ScLuAl2O6 (P2_1/c) | rev-vdW-DF2 | calculated smallest direct gap 3.037 eV
GaAlAs2 (P-4m2), -4.5% biaxial strain in the (001) plane | HSE06@PBE | calculated smallest direct gap 2.171 eV
AlInSiGeO7 (P1), using the ScInSiGeO7 cell parameters | B3LYP | calculated smallest direct gap 4.196 eV
TlBiS2 (R-3m), at 2 GPa | PBE | calculated smallest direct gap 0.288 eV; vs measured: TlBiS2 (R-3m) at ambient pressure: band gap = 0.4 eV